Computed values

At the DD-r²SCANH with spin-orbit coupling level, Na2PdS2 (space group Cmc21) shows a calculated band gap Eg of 2.31 eV.
According to DFT (r2SCAN), W5Ge3 (space group I4/mcm) has a calculated band gap Eg of 0.00 eV.
According to hybrid DFT (HSE06), V3MoO6 (space group R32) has a calculated band gap Eg of 0.65 eV.
According to hybrid DFT (HSE06), cristobalite-like GeSe2 (space group I-42d) has a calculated band gap Eg of 2.37 eV. Experiment gives GeSe2 (amorphous, glass) an optical gap of 2.24 eV (approximate).
According to DFT (r2SCAN), Y12MgNi6 (space group Im-3) has a calculated band gap Eg of 0.00 eV.
According to DD-r²SCANH with spin-orbit coupling, CdBeO2 (space group I-42d) has a calculated band gap Eg of 3.82 eV.
According to DFT (r2SCAN), SmNi2Ge2 (space group I4/mmm) (remark: 4f levels left out) has a calculated band gap Eg of 0.00 eV.
At the DFT (r2SCAN) level, Na4AgF5 (space group Immm) shows a calculated band gap Eg of 2.25 eV.
At the r²SCAN+rVV10 level, Pb2EuI6 (space group R-3m) shows a calculated band gap Eg of 0.44 eV.
At the hybrid DFT (HSE06) level, NiO (space group Fm-3m) shows a calculated band gap Eg of 4.59 eV. As measured, NiO (Fm-3m) has a band gap of 4.2 eV (rocksalt).
At the hybrid DFT (HSE06) level, LaYTe3 (space group Cmcm) shows a calculated band gap Eg of 0.57 eV.
According to DD-RSH-CAM with spin-orbit coupling, ZnSiAsP (space group Cc) has a calculated band gap Eg of 1.81 eV.